DFT results

CsTlO2 [R-3m], (11-20) surface, 5.3 Å film / WC / surface formation energy 0.44 J/m2
RhZn₂Al₆ [P-62m, no. 189], (10-10) facet, 18.4 Å film / r2SCAN+D3(BJ)-ATM / surface formation energy 1.12 J/m2
Nb4Rh [R-3m], (11-20) surface, 9.1 Å film / rev-vdW-DF2 (remark: doubtful: it includes the strain energy of another functional's geometry) / surface formation energy 2.42 J/m2
TiCuAl₂ [R-3m, no. 166], (11-20) facet, 5.6 Å film / HISS (remark: doubtful: it includes the strain energy of another functional's geometry) / surface formation energy 1.28 J/m2
NaHg [Cmcm, no. 63], (001) facet, 7.7 Å film / LDA (remark: doubtful: it includes the strain energy of another functional's geometry) / surface formation energy 0.40 J/m2
Ta₅W₆Mo [Immm, no. 71], (001) facet, 13.5 Å film / EAM (force field) / surface formation energy 2.25 J/m2
La₂PdO₂ [I4/mmm, no. 139], (101) facet, 11.3 Å film / mBEEF (remark: doubtful: it includes the strain energy of another functional's geometry) / surface formation energy 0.49 J/m2
CrIr₃ [P6₃/mmc, no. 194], (0001) facet, 8.5 Å film / r2SCAN / surface formation energy 2.55 J/m2
PtAu8Ag6 [R-3], (0001) surface, 11.6 Å film / r2SCAN+SOC (remark: doubtful: it includes the strain energy of another functional's geometry) / surface formation energy 0.97 J/m2
CoNiSi₂ [Pmc2₁, no. 26], (010) facet, 5.8 Å film / r2SCAN / surface formation energy 3.25 J/m2
Ni₂AgSi [P4/mmm, no. 123], (110) facet, 3.9 Å film / HSE06 (remark: doubtful: it includes the strain energy of another functional's geometry) / surface formation energy 1.42 J/m2
Fe3Pt2Pd [P2/m], (001) surface, 19.6 Å film / EAM (force field) / surface formation energy 2.59 J/m2
YbCeSe₃ [Cmcm, no. 63], (110) facet, 15.2 Å film / r2SCAN (remark: doubtful: it includes the strain energy of another functional's geometry) / surface formation energy 0.82 J/m2
Ta₅Sb₄ [I4/m, no. 87], (001) facet, 5.3 Å film / PBEsol / surface formation energy 1.75 J/m2
LiTbSe₂ [R-3m, no. 166], (11-20) facet, 6.0 Å film / PBEsol / surface formation energy 0.92 J/m2
Sc5Ir4Pd [P4/mmm], (110) surface, 6.7 Å film / BEEF-vdW (remark: doubtful: it includes the strain energy of another functional's geometry) / surface formation energy 1.73 J/m2
VNbCSn [P-6m2], (11-20) surface, 6.3 Å film / r2SCAN / surface formation energy 2.02 J/m2
Sr₂Ag₂PBi [P3m1, no. 156], (11-20) facet, 4.6 Å film / HSE06 (remark: doubtful: it includes the strain energy of another functional's geometry) / surface formation energy 0.54 J/m2
MnAl6Si2 [P-62m], (10-10) surface, 17.7 Å film / BEEF-vdW (remark: doubtful: it includes the strain energy of another functional's geometry) / surface formation energy 1.06 J/m2
stannite-type Cu₂HgGeS₄, (100) facet, 5.5 Å film / HSE12 (remark: doubtful: it includes the strain energy of another functional's geometry) / surface formation energy 0.61 J/m2
layered LiRhO₂, (11-20) facet, 4.6 Å film / PBEsol / surface formation energy 2.16 J/m2
TaNb₁₁ [Immm, no. 71], (001) facet, 14.8 Å film / HSE06 (remark: doubtful: it includes the strain energy of another functional's geometry) / surface formation energy 2.38 J/m2
Mo3N2 [R-3m], (10-11) surface, 4.9 Å film / r2SCAN+rVV10 / surface formation energy 2.81 J/m2
CdHg₂Se₂Te [Cmc2₁, no. 36], (110) facet, 13.2 Å film / r2SCAN / surface formation energy 0.19 J/m2